Computed values

According to HSE06 hybrid DFT, an O vacancy with added H and OH near the interface of amorphous SiO2 on amorphous InGaZnO4 (model 2) (5.7 Å deep in a-SiO$_2$, measured from interface 1) (remark: one site in one model; shallow levels aren't counted; a lower structure may be missing) has a lowest-formation-energy charge state across the whole amorphous InGaZnO$_4$ band gap of 0.00 e.